DFT results

| compound | case | functional | shortest N_ads–Y_surf bond distance [Å] | shortest H_ads–Y_surf bond distance [Å] | shortest Si_ads–O_surf bond distance [Å] | largest adsorption-induced change in Si-N bond length [Å] | largest adsorption-induced change in Si-H bond length [Å] | largest adsorption-induced change in C-N bond length [Å] |
|---|---|---|---|---|---|---|---|---|
| SiH2(NEt2)2 adsorbed on bare bixbyite Y2O3(111) | adsorbed without dissociation, 0.52/nm² | r2SCAN+rVV10 | 2.68 | 2.27 | 1.72 | 0.150 | 0.131 | 0.020 |